At the DD-PBE0 on HSE06 geometries level, O-site N next to O-site N (NO–NO) in bixbyite In2O3 in No. 206 (charge +3, spin 1/2, about C1 symmetry, nucleus: In with 5 O at 2.09 to 2.18 Å, 3.58 Å from the atom with the most spin) (remark: the isotropic part lacks core polarization) shows an A_iso(¹¹⁵In) of 9.91 MHz and an axial hyperfine parameter b for indium-115 (with A∥ = a + 2b) of 1.77 MHz.